Simulation summary

With PBE, we obtain for Li2TaNbO6 (R-3) a volumetric mass density of 5.870 g/cc, an average nearest-neighbor distance of 1.998 angstrom, a cell parameter a of 5.210 angstrom, a c-axis length of 13.85 angstrom, an average distance between Nb and its 6 nearest neighbours of 1.995 angstrom and an average distance between Ta and its 6 nearest neighbours of 1.999 angstrom.

With PBEsol, we obtain for monoclinic Fe-Co-Ni-Pd compound FeCo₂NiPd₄ (Pm) a volumetric mass density of 10.65 g/cc, an average nearest-neighbor distance of 2.553 angstrom, a cell parameter a of 5.279 angstrom, a lattice constant b of 2.643 angstrom, a c-axis length of 7.352 angstrom and a lattice angle β of the conventional cell of 90.12 °.

With PBE+D3(BJ), we obtain for hexagonal Al₄B₄N₄AsP₃ (P-6m2) a volumetric mass density of 2.726 g/cc, an average nearest-neighbor distance of 1.829 angstrom, a cell parameter a of 6.359 angstrom, a c-axis length of 6.522 angstrom, an average distance between As and its 3 nearest neighbours of 1.891 angstrom and an average distance between P and its 3 nearest neighbours of 1.818 angstrom.

Calculations on luzonite Ga₃AlAs₄ with PBE yield a volumetric mass density of 4.696 g/cc, an average nearest-neighbor distance of 2.484 angstrom, a cell parameter a of 5.744 angstrom, an average distance between Al and its 4 nearest neighbours of 2.480 angstrom and an average distance between Ga and its 4 nearest neighbours of 2.490 angstrom.